Within rev-vdW-DF2//r²SCAN+rVV10, the reaction HfCl* + F* + HCl(g) → HfCl2* + HF(g) at a top Hf atom (originally bonded to 6 F) on (-111) HfF4 surface (simulation cell with a 1.78 nm² cross-section parallel to the surface) (remark: not checked against measurements) is found to have a reaction energy ΔE for taking up the ligand of 0.23 eV.

The reaction Zr* + DME(g) → Zr(DME)* (DME = 1,2-dimethoxyethane) at the added Zr atom (originally bonded to 6 F) on β-ZrF4(100) with one extra ZrF4 unit (simulation cell with a 1.54 nm² cross-section parallel to the surface) was studied in r²SCAN+rVV10 (remark: not checked against measurements), where its reaction energy ΔE for taking up the ligand equals -2.34 eV.

Within r²SCAN+rVV10, the reaction Zr(tfac)3* + F* + Htfac(g) → Zr(tfac)4* + HF(g) (tfac = trifluoroacetylacetonate) at a top Zr atom (originally bonded to 6 F; already out on the surface, 6.4 Å from its lattice site) on fluorinated (-111)-oriented slab of monoclinic ZrO2 with 18.0 × 10¹⁴ fluorine atoms per cm² (1.33 nm² cell of a rebuilt version of the surface) (remark: not checked against measurements; a state may be metastable; crowded by its periodic images; includes a rearrangement of the surface; the surface has many rebuilt forms, and lower ones may exist; the surface is metastable, as it has a lower form) is found to have a reaction energy ΔE for taking up the ligand of 0.33 eV.

The reaction Ga(acac)* + F* + Sn(acac)2(g) → Ga(acac)2* + SnF(acac)(g) at a top Ga atom (originally bonded to 6 F) on GaF3(01-12) (6-fold coordinated site) (simulation cell with a 2.01 nm² cross-section parallel to the surface) was studied in ωB97M-V//r²SCAN+rVV10 (remark: not checked against measurements; a state may be metastable), where its reaction energy ΔE for taking up the ligand equals -0.72 eV.

Within rev-vdW-DF2//r²SCAN+rVV10, the reaction Sc(HCOO)* + F* + HCOOH(g) → Sc(HCOO)2* + HF(g) at a top Sc atom (originally bonded to 6 F) on ScF3(100) (6-fold coordinated site) (simulation cell with a 1.62 nm² cross-section parallel to the surface) (remark: not checked against measurements) is found to have a reaction energy ΔE for taking up the ligand of 0.03 eV.

The reaction Al* + CO(g) → Al(CO)* at a top Al atom (originally bonded to 6 F) on α-AlF3(01-12) at the hexacoordinated surface site (simulation cell with a 1.92 nm² cross-section parallel to the surface) was studied in RPBE//r²SCAN+rVV10 (remark: not checked against measurements; a state may be metastable), where its reaction energy ΔE for taking up the ligand equals 0.12 eV.